DFT results

| Compound | Symmetry | Case | Functional | Remark | Result |
|---|---|---|---|---|---|
| FeNi₂Al₄ | I4/mmm | - | r2SCAN-L | - | DOS near E_F (about ±0.2 eV) 0.423 states/eV per atom; DOS spin polarization near E_F 16.78 %; highest spin moment of any atom 1.306 μ_B |
| La₂PbI₂ | R3̄m | +0.5% biaxial strain in the (001) plane | r2SCAN+rVV10 | - | volume 41 Å³ per atom |
| Hf₄MgC₂As | P6̄m2 | +1.6% uniaxial strain along [0001] | GGA-PBEsol | - | DOS near E_F (about ±0.2 eV) 0.626 states/eV per atom; energy relative to the unstrained structure 2.138 meV atom⁻¹; uniaxial tensile stress (negative in compression) 2.776 GPa |
| infinite-layer SrCuO₂ | P4/mmm | -3.6% biaxial strain in the (100) plane | MACE-MPA-0 (machine-learned potential) | - | energy relative to the unstrained structure 24.02 meV atom⁻¹; ⟨σ_∥⟩ (tension positive) -8.560 GPa |
| RaAgSCl | P4/nmm | - | r²SCAN | - | Debye temperature (elastic) 170.9 K |
| In₃Te₂ | R3̄m | at 2 GPa | PET-MAD-S 1.6 (machine-learned potential) | - | volume 29 Å³ per atom |
| RbCl₃ | R3̄m | - | GGA-PBEsol | - | electron effective mass m* 1.53 m0 |
| Ti₃Pt₂NiSi₃ | Cm | - | SevenNet-l3i5 (machine-learned potential) | - | E_f -0.9 eV per atom |
| Au₂Cu₃ | R3̄m | on the lattice of Au2Ag3 | vdW-DF-cx | - | DOS near E_F (about ±0.2 eV) 0.319 states/eV per atom |
| Lu₂Cu₂SrPbS₆ | Amm2 | - | MS-PBEl | doubtful: it includes the strain energy of another functional's geometry | E_f -1.4 eV per atom |
| P₂TeSe₈ | C2/m | - | LDA | doubtful: it includes the strain energy of another functional's geometry | E_f 0.2 eV per atom |
| KAgO₂ | C2/c | - | CAM-B3LYP | - | calculated energy gap 6.1 eV |
| LiIBr2 | R-3m | - | GGA-PBEsol | - | calculated smallest valence-to-conduction band gap at the same k-point 0.700 eV |
| MnRh₂Pt₆ | C2/m | - | SevenNet-0 (machine-learned potential) | not the ground state; without LO-TO splitting | highest Γ-point phonon frequency 191 cm-1 |
| HfZrW₄ | F4̄3m | on the lattice of HfZrCo4 | GGA-PBEsol | - | DOS near E_F (about ±0.2 eV) 0.365 states/eV per atom |
| Sn₃Te₄ | R3̄m | - | rev-vdW-DF2 | - | E_f -0.2 eV per atom |